Calculated properties

GeH3Cl (Cmc21) (at 2 GPa) was studied in r²SCAN+D3(BJ)-ATM (remark: doubtful), where its harmonic mean of the directional hole effective masses equals 1.111 m_0.

BiNS2F6 (Cmmm) was studied in rev-vdW-DF2 (remark: doubtful: two programs disagree under rev-vdW-DF2), where its harmonic mean of the directional hole effective masses equals 1.997 m_0.

Within DFT (r2SCAN), Tl5Br4I (C2/m) (remark: doubtful) is found to have a harmonic mean of the directional hole effective masses of 0.441 m_0.

CsRbSn2O3 (R-3m) (sheared by +2.4% between the [1-100] and [0001] axes) was studied in DFT (r2SCAN), where its harmonic mean of the directional hole effective masses equals 0.263 m_0, its strain energy equals 0.704 meV atom⁻¹ and its shear component of the stress tensor equals 0.368 GPa.